{"formula": "ordered In₀.₆Al₀.₂Ga₀.₂P₀.₄As₀.₆", "sg": "Pm, No. 6", "case": "uniaxial [001] strain of -2.4%, laterally clamped", "xc": "PBEsol", "harmonic mean of the directional hole effective masses [m0]": 0.107, "elastic strain energy [meV/atom]": 5.902, "axial stress under uniaxial loading (tensile positive) [GPa]": -3.141}
{"formula": "C₂H₂N₂S₂", "sg": "Pbca, No. 61", "case": "at p = 1.5 GPa", "xc": "rVV10", "remark": "without LO-TO splitting", "maximum zone-center phonon frequency (no LO-TO splitting) [cm-1]": 3106}
{"formula": "Sn3S4Te2", "sg": "P3m1", "xc": "r2SCAN+D3(BJ)", "volume per atom [Å3/atom]": 26.0}
{"formula": "C₂₆H₁₂Br₄FeO₂S₁₂", "sg": "C2/c, No. 15", "case": "(001) in-plane biaxial strain of +2%", "xc": "HSE06+D3(BJ)", "net magnetization [μB per atom]": 0.07}
{"formula": "KSbF₆", "sg": "Fm-3m, No. 225", "xc": "HSE06", "calculated band-gap energy [eV]": 7.46}
{"formula": "Zn7S2Se2Te3", "sg": "C2/m", "xc": "PET-OMat-S (machine-learned potential)", "heat of formation [eV per atom]": -0.32}
{"formula": "Ga4SnSb2Se", "sg": "I-42m", "xc": "SCAN+rVV10", "remark": "doubtful: it includes the strain energy of another functional's geometry", "heat of formation [eV per atom]": -0.16}
{"formula": "CaAg2Si2", "sg": "I4/mmm", "case": "-1.2% biaxial strain in the (100) plane", "xc": "HSE06", "D(E) averaged from about 0.2 eV below to about 0.2 eV above E_F [states/eV per atom]": 0.240, "elastic strain energy [meV/atom]": 3.112, "avg. in-plane stress (+ = tension) [GPa]": -2.228}
{"formula": "Hf₃Al₅", "sg": "Pmmm, No. 47", "xc": "SevenNet-l3i5 (machine-learned potential)", "bulk modulus B [GPa]": 109}
{"formula": "Mn5Co6Zn", "sg": "Cmmm", "xc": "BEEF-vdW", "net magnetization [μB per atom]": 1.60}
{"formula": "MnPd₅As", "sg": "P4/mmm, No. 123", "case": "uud state", "xc": "r2SCAN", "net magnetization [μB per atom]": 0.21}
{"formula": "ordered Mg₀.₂₅Cd₀.₂₅Zn₀.₅O", "sg": "Pm, No. 6", "xc": "PBEsol", "isotropic aggregate V_S [km/s]": 2.498, "Debye temperature Θ_D from the average sound velocity [K]": 358.2}
{"formula": "CaSb", "sg": "P6₃/mmc, No. 194", "case": "(0001) in-plane biaxial strain of +1.5%", "xc": "LDA", "calculated band-gap energy [eV]": 0.00}
{"formula": "CaCu₂Sn₂", "sg": "I4/mmm, No. 139", "xc": "revTPSS", "D(E) averaged from about 0.2 eV below to about 0.2 eV above E_F [states/eV per atom]": 0.334}
{"formula": "ZnSnO₃", "sg": "I4/mcm, No. 140", "xc": "PBEsol", "heat of formation [eV per atom]": -1.26}
{"formula": "In₂SnI₆", "sg": "R3, No. 146", "xc": "SevenNet-0+D3(BJ) (machine-learned potential)", "remark": "without LO-TO splitting", "maximum zone-center phonon frequency (no LO-TO splitting) [cm-1]": 172}
{"formula": "SrPtF₆", "sg": "Fm-3m, No. 225", "case": "(001) in-plane biaxial strain of +3%", "xc": "r2SCAN", "remark": "doubtful", "conduction-band effective mass [m0]": 1.88}
{"formula": "ordered InP₀.₈₇₅Sb₀.₁₂₅", "sg": "P-4m2, No. 115", "case": "fixed In₈As₇Sb cell", "xc": "r2SCAN", "bulk modulus B [GPa]": 41}
{"formula": "Ge₃Si₂C", "sg": "P3m1, No. 156", "case": "shear strain of +4.5% between the [11-20] and [0001] directions", "xc": "HSE06", "calculated band-gap energy [eV]": 0.00}
{"formula": "BaZrSe₃", "sg": "I4/mcm, No. 140", "xc": "HSE06", "remark": "doubtful: it includes the strain energy of another functional's geometry", "heat of formation [eV per atom]": -1.85}
{"formula": "CuIn₂Bi", "sg": "R3m, No. 160", "xc": "r2SCAN-L", "D(E) averaged from about 0.2 eV below to about 0.2 eV above E_F [states/eV per atom]": 0.444, "average Fermi velocity [10⁵ m/s]": 8.802}
{"formula": "ordered Hf₀.₅Ti₀.₅Ir₂Zn", "sg": "P4/mmm, No. 123", "case": "ordered P4/mmm structure with 100% unlike-atom pairs", "xc": "optB88-vdW", "calculated band-gap energy [eV]": 0.00}
{"formula": "La3PtPd8", "sg": "R-3m", "xc": "PBEsol", "calculated band-gap energy [eV]": 0.00}
{"formula": "ordered MgSe₀.₂₅S₀.₂₅Te₀.₅", "sg": "Aem2, No. 39", "xc": "PBEsol", "bulk modulus B [GPa]": 44}